## tetragonal RaBe₂P₂ (space group I4/mmm, No. 139)
DFT (PBEsol) results
remark: doubtful: the gap is so narrow that the bands may be inverted
electron effective mass: 0.35 mₑ

## monoclinic HfTiTe₄ (space group P2/m, No. 10), ultrathin sheet, 1L nanosheet
TASK results
remark: doubtful
N(E) within ~0.2 eV of E_F: 0.250 states/eV per atom

## rhombohedral Sr₃RuO₆ (space group R3̄, No. 148), neutral oxygen monovacancy (site 2 of 2), 40-site supercell
r2SCAN meta-GGA results
N(E) within ~0.4 eV of E_F: 0.332 states/eV per atom
degree of spin polarisation around E_F: 98.05 %
net spin magnetization integrated over the cell: 10 μ_B
highest spin moment of any atom: 1.533 μ_B

## Hg4SSe2Te (space group Pmm2), P substituting for Se, 1 in 8
PET-OMat-S (machine-learned potential) results
energy of substitution: 1.01 eV

## monoclinic Pd₅Se₄ (space group P2₁/c, No. 14), selenium-site iodine (site 1 of 2), 1/16 substitution
HISS results
N(E) within ~0.4 eV of E_F: 0.318 states/eV per atom

## trigonal ZrMo₂SiC₄ (space group P3m1, No. 156), zirconium-site indium, 1/4 substitution
HISS results
remark: doubtful: the cell isn't fully relaxed
N(E) within ~0.4 eV of E_F: 0.245 states/eV per atom

## cubic PtZn₇ (space group Fm3̄m, No. 225), platinum-site nickel, 1/4 substitution
HSE06 hybrid DFT results
N(E) within ~0.4 eV of E_F: 0.203 states/eV per atom

## ZrBrCl, chlorine-site selenium in a sheet, 12.5% Se doping
DFT (PBEsol) results
z_max − z_min of the atomic positions: 3.769 Å
average distance from the dopant site to its 3 nearest neighbors: 2.632 Å
relative change in area per atom: 2.126 %

## triclinic Y₆SbP₂Se₃ (space group P1̄, No. 2), phosphorus-site carbon, 1/6 substitution
r2SCAN meta-GGA results
N(E) within ~0.4 eV of E_F: 0.291 states/eV per atom

## hexagonal ZrNb₃N₄(112̄0) slab (space group P6̄m2, No. 187), t_film = 4.5 Å
r2SCAN meta-GGA results
workfunction: 3.87 eV

## tetragonal BeZnCuGaS₄ (space group I4̄, No. 82)
DFT-LDA results
electron effective mass: 0.21 mₑ

## NbW3S7Te (space group P3m1), P substituting for S (site 4 of 7), 1 in 21
DFT-LDA results
remark: doubtful: it includes the strain energy of another functional's geometry
energy of substitution: 1.75 eV

## InGa2AlAs4 (space group P-42m), Sn substituting for In, 1 in 4
r2SCAN meta-GGA results
energy of substitution: 1.47 eV

## W3Mo (space group C2/m), neutral W vacancy (site 3 of 3), 32-atom cell, Mo-rich
HSE06 hybrid DFT results
remark: doubtful: it includes the strain energy of another functional's geometry
ΔE_f: 4.07 eV

## orthorhombic V₂TiMoO₈ (space group Cmm2, No. 35), oxygen-site sulfur (site 3 of 4), 1/16 substitution
HSE06 hybrid DFT results
N(E) within ~0.4 eV of E_F: 0.019 states/eV per atom
net spin magnetization integrated over the cell: 8 μ_B
highest spin moment of any atom: 1.621 μ_B

## monoclinic La₄Ir₈Si₃Ge₅ (space group C2, No. 5)
PET-MAD-S 1.6 (machine-learned potential) results
bulk modulus B_0: 134 GPa